Simulation summary

Ge1 N2 O1 Si1 (#4), Al-for-Si substitution (Al(Si)), on 1 of 6 sublattice sites by PBEsol -> total spin magnetic moment of the cell 1 μB, largest on-site spin moment 0.143 μB